compound, space group, case, method, "net atomic charge of Re from Bader analysis, defect charge state -3 [e]", "net atomic charge of Re from Bader analysis, defect charge state -4 [e]", "net atomic charge of Re from Bader analysis, defect charge state -5 [e]"
wurtzite beryllia, P6₃mc, Re substituting for Be, r²SCAN, -0.81, -1.57, -2.25